Simulation summary

ordered TiSi0.5Ge0.5 (Pmmm) by PET-OMat-S (machine-learned potential) => volume 15 Å3/atom
Fe7Ge (Fm-3m) by SevenNet-l3i5 (machine-learned potential) => ΔEf -0.1 eV/atom